Calculated properties

SnMg<sub>2</sub>S<sub>3</sub> in #71 | DFT (PBEsol) (remark: doubtful) | mean electronic relative permittivity 11.07 | long-wavelength refractive index (mean over directions) 3.327
GeTiO<sub>3</sub> in #99 | PBE+U | mean electronic relative permittivity 5.921 | long-wavelength refractive index (mean over directions) 2.433 | birefringence (extraordinary less ordinary index) 0.025
ordered Mg<sub>0.75</sub>Zn<sub>0.25</sub>O in #221, shear strain of +0.75% between the [001] and [110] directions | revPBE+U+D4 | mean electronic relative permittivity 3.658 | long-wavelength refractive index (mean over directions) 1.913
ordered K<sub>0.5</sub>Na<sub>0.5</sub>H in #123 | DFT-LDA | mean electronic relative permittivity 3.239 | long-wavelength refractive index (mean over directions) 1.800 | birefringence (extraordinary less ordinary index) -0.017
InGaAlP3 in P3m1, on the lattice of InGaAlAs3 | DFT (PBEsol) (remark: doubtful) | mean electronic relative permittivity 11.89 | long-wavelength refractive index (mean over directions) 3.448
3C-SiC in F-43m, +3% biaxial strain in the (001) plane | PBE+D3 | mean electronic relative permittivity 7.089 | long-wavelength refractive index (mean over directions) 2.663 | birefringence (extraordinary less ordinary index) -0.040 [expt.: unstrained SiC (3C, F-43m): electronic permittivity 6.52 (index squared extrapolated to zero photon energy, refractive index extrapolation); unstrained SiC (phase not stated): size of the birefringence 0.043 (visible); unstrained SiC (β (zincblende), F-43m): refractive index 2.64]
HgPbSe<sub>2</sub> in #160 | PBE+D3(BJ) (remark: doubtful) | mean electronic relative permittivity 11.68 | long-wavelength refractive index (mean over directions) 3.417
BiCa<sub>2</sub>Cl in #156 | DFT (PBEsol) (remark: doubtful) | mean electronic relative permittivity 6.296 | long-wavelength refractive index (mean over directions) 2.509
InScNP in P3m1, +0.75% biaxial strain in the (0001) plane | DFT (PBE) (remark: doubtful) | mean electronic relative permittivity 8.964
Zr<sub>3</sub>N<sub>4</sub> in #220 | DFT-LDA | mean electronic relative permittivity 7.345
Al<sub>3</sub>AsSb<sub>2</sub> in #44, -2% (001) biaxial strain | DFT (PBE) (remark: doubtful) | mean electronic relative permittivity 11.36
ordered AlSb<sub>0.75</sub>As<sub>0.25</sub> in #215 | DFT (PBE) (remark: doubtful) | mean electronic relative permittivity 11.80